First-principles data

r2SCAN+rVV10 predicts that one Ar atom in Hf₂Si₂O₅N₂ with an amorphous structure (at one cell's bottleneck, in a ring of 4 Hf, 1 Si and 5 O atoms, centred 1.85 Å from the nearest atom of the undisturbed glass, closest contact Ar to Hf 2.42 Å, at the transition state) (remark: a learned potential made the glass; bonds of the glass change) has a Bader charge of Ar of -0.03 e, a largest displacement of an atom of the glass of 1.38 Å, a strain energy of the glass of 2.38 eV and a strain energy that stays once the gas is removed of 0.31 eV. r2SCAN gives the V_Si–Ar complex in iridium monosilicide (IrSi) [Pnma] (6 Ir and 2 Si around the argon atom) a Bader charge of Ar of -0.07 e and a Bader volume of Ar of 14.6 Å³. r2SCAN+rVV10 gives one Ar atom in amorphous Si₄₄O₆₆ cell representing SiOₓ at x = 1.5 (most stable site in a single supercell, center 3.1 Å from the nearest unperturbed host atom, shortest guest–host distance d(Ar–O) = 3.13 Å, static) (remark: the glass is a bond-switching model) a Bader charge of Ar of 0.00 e, a largest displacement of an atom of the glass of 0.04 Å and a strain energy of the glass of 0.00 eV. r2SCAN predicts that Arᵢ in iridium (Ir) [Fm3̄m] (most favorable position, Ar 4-fold coordinated by Ir) has a Bader charge of Ar of -0.11 e and a Bader volume of Ar of 10.2 Å³.